Calculated properties

## Co$_2$Ir$_3$Al$_4$ (space group Pmmm), lattice fixed to that of Co$_2$Cu$_3$Al$_4$
r2SCAN results
calculated band gap: 0.0 eV